Computed values

triclinic Sr$_{8}$Ca$_{8}$Y$_{7}$Ru$_{8}$O$_{45}$(BO$_{3}$) [P1] / HSE06 hybrid DFT / D$_{calc}$: 5.13 g/cm³ / E$_{compound}$ − E$_{competing}$ phases: 35 meV per atom
Ti2NH [I41/amd] / r2SCAN meta-GGA / D$_{calc}$: 4.89 g/cm³ / cohesion energy: 5.34 eV per atom / density of states at the Fermi level: 0.48 per eV per atom